DFT results

[optB86b-vdW] an antiparallel bilayer of Bi2SeTe2 in AbCaB BaCbA stacking, sites lettered from the bottom, anions in capitals (remark: not checked against measurements; sensitive to the choice of valence shells): energy relative to AbCaB CbAcB stacking = 135.39 meV per unit cell, distance from the top atomic plane of the lower layer to the bottom atomic plane of the upper layer = 3.902 Å